First-principles data

According to HISS, a neutral Nb vacancy (site 2 of 3) in Ta2Nb3C2N3 (space group P3m1) (40-atom cell) has an average DOS within approximately ±0.4 eV of the Fermi level of 0.302 states/eV per atom.
At the PBEsol level, the neutral point defect V<sub>Eu</sub> in EuHgSnS<sub>4</sub> (space group Ama2) (28-atom supercell) shows an average DOS within approximately ±0.4 eV of the Fermi level of 1.083 states/eV per atom, a spin polarisation of the electronic states near the Fermi level of 81.20 %, a cell spin magnetic moment of 19.12 Bohr magnetons and a maximum spin magnetic moment on a single atom of 6.575 Bohr magnetons.
According to optB86b-vdW, W substituting for V (site 1 of 2) in TiTaV2O6 (space group R3) (1 in 8) has an average DOS within approximately ±0.4 eV of the Fermi level of 0.528 states/eV per atom, a spin polarisation of the electronic states near the Fermi level of 27.18 %, a cell spin magnetic moment of 16.37 Bohr magnetons and a maximum spin magnetic moment on a single atom of 2.059 Bohr magnetons.
According to AM05, the point defect S<sub>O</sub> in cadmium oxide (CdO) (space group Fm-3m) (1/16 substitution) has an average DOS within approximately ±0.4 eV of the Fermi level of 0.215 states/eV per atom.
At the MS1 level, Ni<sub>2</sub>AlSi<sub>2</sub>Ge (space group P2<sub>1</sub>) shows an average DOS within approximately ±0.4 eV of the Fermi level of 0.210 states/eV per atom.
At the HSE06 level, ordered Hf<sub>4.5</sub>Zr<sub>6.5</sub>TaN<sub>12</sub> (space group P31m) (intermediate pair) shows an average DOS within approximately ±0.4 eV of the Fermi level of 0.224 states/eV per atom.
According to AM05, a neutral Al-on-Ru antisite (next to 9 Al, 4 Cu and 1 Ru) in Ru3CuAl6 (space group Amm2) (30-atom cell) has an average DOS within approximately ±0.4 eV of the Fermi level of 0.275 states/eV per atom.
According to PBEsol, the point defect Mn<sub>V</sub> (6-fold site) in Ti<sub>2</sub>V<sub>3</sub>C<sub>4</sub> (space group C2/m) (1/9 substitution) has an average DOS within approximately ±0.4 eV of the Fermi level of 0.462 states/eV per atom, a spin polarisation of the electronic states near the Fermi level of 5.03 %, a cell spin magnetic moment of 1.498 Bohr magnetons and a maximum spin magnetic moment on a single atom of 1.422 Bohr magnetons.
At the r²SCAN+rVV10 level, the point defect Ti<sub>Sc</sub> (next to 4 Ni, 1 Pd and 3 Zn) in Sc<sub>4</sub>PdNi<sub>2</sub>Zn (space group R-3m) (1/16 substitution) shows an average DOS within approximately ±0.4 eV of the Fermi level of 0.699 states/eV per atom.
At the LDA level, the point defect Cu<sub>Co</sub> (next to 6 Co, 3 Rh and 3 Ru) in Ru<sub>5</sub>Rh<sub>3</sub>Co<sub>4</sub> (space group P3m1) (25% Cu doping) shows an average DOS within approximately ±0.4 eV of the Fermi level of 1.037 states/eV per atom, a spin polarisation of the electronic states near the Fermi level of -8.76 %, a cell spin magnetic moment of 4.466 Bohr magnetons and a maximum spin magnetic moment on a single atom of 1.710 Bohr magnetons.
According to PBEsol, the neutral point defect Cu<sub>P</sub> in SrCuP (space group P-6m2) (24-atom supercell) has an average DOS within approximately ±0.4 eV of the Fermi level of 0.355 states/eV per atom.
At the r²SCAN level, the neutral point defect V<sub>Rh</sub> in Y<sub>2</sub>Rh<sub>3</sub>Si (space group P6<sub>3</sub>/mmc) (36-atom supercell) shows an average DOS within approximately ±0.4 eV of the Fermi level of 0.511 states/eV per atom.
According to optB88-vdW, Sc<sub>3</sub>ZnO (space group P6<sub>3</sub>/m) has an average DOS within approximately ±0.4 eV of the Fermi level of 0.857 states/eV per atom.
According to vdW-DF2, the neutral point defect Ru<sub>W</sub> in Ti<sub>2</sub>WRu (space group P4/mmm) (32-atom supercell) has an average DOS within approximately ±0.4 eV of the Fermi level of 0.786 states/eV per atom.
According to HSE06, AgRhF<sub>5</sub> (space group C2/c) has an average DOS within approximately ±0.4 eV of the Fermi level of 0.106 states/eV per atom, a spin polarisation of the electronic states near the Fermi level of -95.51 % and a maximum spin magnetic moment on a single atom of 0.574 Bohr magnetons.
At the v2-sregTM level, the point defect Ga<sub>Sn</sub> (4-fold site) in Au<sub>2</sub>AgSn<sub>4</sub> (space group R-3m) (6.25% Ga doping) shows an average DOS within approximately ±0.4 eV of the Fermi level of 0.391 states/eV per atom.